formula	space group	functional	remark	result
Ca3Zn2Ga	P4/mmm	MS-B86bl	-	atomic volume 25 A^3/atom
Cu2InGaSe3S	P1	DFT (LDA)	doubtful: the gap is so narrow that the bands may be crossed or inverted	theoretical Eg (direct) 0.061 eV
Sn5SSe4	C2/m	HSE12s	-	atomic volume 27 A^3/atom
CaScTaCu2	I-4m2	DFT-PBEsol	-	atomic volume 20 A^3/atom